Simulation summary

When an O atom (bonded to 1 Ga and 2 Zn at 1.84 to 2.01 Å) in low-density amorphous structure of InGaZnO4 at 5.24 grams per cubic centimetre (non-defective cell, melt-quench realization 2) is calculated with LAK on r2SCAN geometries (remark: such values missed their lab check; a learned potential made the glass), the ¹⁷O QCC (C_Q) is 3.54 MHz.